r²SCAN predicts that Mo at the Σ5 (310)[001] symmetric tilt grain boundary of Rh (fcc) (number of solute atoms per unit GB area = 1.09 nm⁻²) (remark: this method missed its lab check) has a segregation energy from its most stable site in bulk Rh (negative if bound) (most stable site) of -0.21 eV.

RPBE gives in-plane C diffusion at the Rh(111)/TiN(111) coincidence interface (N-terminated TiN) (surface cell ratio 16:13, misorientation 13.9°, ε1 = -0.4% and ε2 = -0.4% in TiN) (remark: the same calculation in r2SCAN missed its lab check; an idealized interface) a segregation energy from its most stable site in bulk Rh (negative if bound) of -0.16 eV.